- dimerized Si(100)-(2×1) with one terminal Si-H bond per dimer atom, etch step (*Si)2(*SiH)Si• + NF3(g) → (*Si)2(*SiH)SiF + NF2(g) (the dangling bond taking F from NF3), lateral cell size: 1.18 nm²: r2SCAN+rVV10 length of the new Si-F bond in the product 1.62 Å
- non-crystalline SiO2 bearing 4.1 fluorine atoms per nm², etch step (*O)3SiF + ClF3(g) → (*O)2SiF2 + *OClF2 (ClF3 breaking the Si-O back bond), fourfold-coordinated Si, initially 1.56 Å from F and 1.61/1.62/1.64 Å from its O neighbors, 1.64 Å bond dissociates, 1.45 nm² simulation cell: r2SCAN+rVV10 (remark: one patch of a glass that a learned potential made; one site of one small amorphous model; the surface is metastable, as it has a lower form) length of the new Si-F bond in the product 1.57 Å, length of the new O-Cl bond in the product 1.74 Å
- β-Si3N4(10-10) with a mixed termination of 4.5 NH2 nm⁻² and 4.5 NH nm⁻², etch step (*N)3SiF + HF(g) → (*N)2SiF2 + *NH (HF breaking the Si-N back bond), lateral cell size: 1.32 nm²: r2SCAN+rVV10 length of the new Si-F bond in the product 1.61 Å, length of the new N-H bond in the product 1.02 Å